Calculated properties

| Compound | Symmetry | System | Method | Remark | Net p spin on the atom (in its PAW sphere) [electrons] |
|---|---|---|---|---|---|
| baddeleyite (O$_2$Zr) | - | Ti-on-Zr substitution neighboring a Ca-on-Zr substitution, charge -1, spin 1/2, about C1 symmetry, nucleus: O with 3 Zr at 2.16 to 2.20 Å and 1 O at 2.17 Å, with the most spin | HSE06 | this charge is never the stable one | 0.498 |
| α-Al$_2$O$_3$ | - | Cl-on-O substitution neighboring a Ca-on-Al substitution, charge +1, spin 1/2, about C1 symmetry, nucleus: O with 4 Al at 1.84 to 1.98 Å, 2.76 Å from the atom with the most spin | HSE06 | - | 0.021 |
| hexagonal La$_2$O$_3$ | - | N-on-O substitution neighboring a N-on-O substitution, charge +1, spin 1/2, on the O site with 6 La at a mean 2.73 Å and the O site with 4 La at a mean 2.39 Å, about Cs symmetry, nucleus: N with 1 N at 1.36 Å and 6 La at 2.65 to 2.94 Å, part of the defect and with the most spin | HSE06 | this charge is never the stable one | 0.289 |
| wurtzite ZnO | P63mc | Cu on Zn's site next to N on O's site, charge +3, spin 1/2, about Cs symmetry, nucleus: N with 1 O at 1.25 Å and 1 Cu at 1.88 Å, part of the defect and with the most spin | HSE06 | may be spin-contaminated | 0.743 |
| monoclinic HfO2 | P21/c | In on Hf's site next to S on O's site, charge 0, spin 1/2, on the O site with 3 Hf at a mean 2.08 Å, about C1 symmetry, nucleus: O with 4 Hf at 2.15 to 2.24 Å, 2.85 Å from the atom with the most spin | HSE06 | this charge is never the stable one | 0.029 |
| wurtzite GaN | P63mc | Be on Ga's site next to Zn on Ga's site, charge -1, spin 1/2, about C1 symmetry, nucleus: N with 1 Be at 1.83 Å and 3 Ga at 1.94 to 1.95 Å, 2.82 Å from the atom with the most spin | HSE06 | - | 0.053 |
| bixbyite In2O3 | Ia-3 | Mg on In's site next to N on O's site, charge +2, spin 1, on the In site with 6 O at a mean 2.19 Å, about C1 symmetry, nucleus: O with 4 In at 2.16 to 2.23 Å, 2.84 Å from the atom with the most spin | HSE06 | - | 0.025 |
| quartz (O$_2$Si) | P3$_2$21 | Na interstitial defect neighboring an Al-on-Si substitution, charge -1, spin 1/2, about C1 symmetry, nucleus: O with 2 Si at 1.59 to 1.78 Å and 1 Na at 2.39 Å, 1.78 Å from the atom with the most spin | HSE06 | this charge is never the stable one | 0.079 |
| hafnon (HfO$_4$Si) | - | Mn-on-Hf substitution, charge +2, spin 5/2, about Cs symmetry, nucleus: O with 1 Si at 1.64 Å and 1 Hf at 2.15 Å, 2.83 Å from the atom with the most spin, mean of 2 alike | HSE06 | - | 0.538 |
| cubic O$_3$Y$_2$ | - | H interstitial defect neighboring a Ca-on-Y substitution, charge -1, spin 1/2, on the Y site with 6 O at a mean 2.28 Å, about C1 symmetry, nucleus: O with 1 H at 2.09 Å, 3 Y at 2.24 to 2.32 Å and 1 Ca at 2.38 Å, 2.09 Å from the atom with the most spin | HSE06 | this charge is never the stable one | 0.176 |
| antiferrodistortive O$_3$SrTi | - | Mo-on-Ti substitution, charge +1, spin 1/2, about C1 symmetry, nucleus: O with 1 Mo at 1.89 Å, 1 Ti at 2.10 Å and 2 Sr at 2.72 to 2.73 Å, 1.89 Å from the atom with the most spin | HSE06 | some of the distortion may be the host's own | -0.018 |
| ordered Hf$_{0.5}$Zr$_{0.5}$O$_2$ | Pc | Ti-on-Hf substitution neighboring a La-on-Zr substitution, polar orthorhombic phase, Hf and Zr in alternate (001) planes, charge 0, spin 1/2, about C1 symmetry, nucleus: O with 1 O at 2.13 Å, 1 Hf at 2.14 Å, 2 Zr at 2.17 to 2.22 Å and 1 Ti at 2.59 Å, with the most spin | HSE06 | a lower, rearranged state exists | 0.459 |
| rutile GeO2 | P42/mnm | Rh on Ge's site, charge +1, spin 1, about D2h symmetry, nucleus: O with 2 Ge at 1.89 to 1.95 Å and 1 Rh at 1.91 Å, 1.91 Å from the atom with the most spin, mean of 4 alike | HSE06 | - | 0.130 |
| wurtzite AlN | P63mc | Cd on Al's site, charge +1, spin 1, about C1 symmetry, nucleus: N with 3 Al at 1.89 to 1.92 Å and 1 Cd at 2.20 Å, with the most spin, mean of 2 alike | HSE06 | - | 0.368 |
| β-Ga$_2$O$_3$ | - | Li-on-Ga substitution, charge 0, spin 1, on the Ga site with 4 O at a mean 1.84 Å, about C1 symmetry, nucleus: O with 3 Ga at 1.85 to 2.00 Å, 4.93 Å from the atom with the most spin | HSE06 | - | 0.110 |